DFT results

| crystal | space group | method | theoretical band gap [eV] |
|---|---|---|---|
| Cs2CaCl4 | I4/mmm | r²SCAN+rVV10 | 5.8 |
| BaSeO3 | P21/m | HSE06+D3 | 5.3 |